Formula  Space group  System  Method  Remark  Substitution energy [eV]
tetragonal Pd5CdAs  P4/mmm, no. 123  Pb-for-As substitution (Pb_As), 1-in-4 replacement  PET-MAD-S 1.6 (machine-learned potential)  -  1.54
PtNiGeSi  Pm  Ga substituting for Pt (next to 2 Ge, 2 Ni, 2 Pt and 4 Si), 1 in 8  SevenNet-0 (machine-learned potential)  -  1.41
pyrite-type SnO2  Pa-3  Cr substituting for Sn, 1 in 8  DFT-PBEsol  -  0.46
trigonal Ga3Al3P2As4  P3m1, no. 156  Mg-for-Al substitution (Mg_Al) (next to 1 As and 3 P), 1-in-9 replacement  DFT-PBE  doubtful: it includes the strain energy of another functional's geometry  0.56